## Ni3CuAl4 [P4/mmm], +3% uniaxial strain along [001]
PET-OMat-S (machine-learned potential) results
energy relative to the unstrained cell: 2.615 meV/atom
uniaxial stress, positive in tension: 2.114 GPa

## AlB3Sb4 [P-43m], +2.25% shear strain between [001] and [110]
B3PW91 results
calculated smallest direct gap: 0.868 eV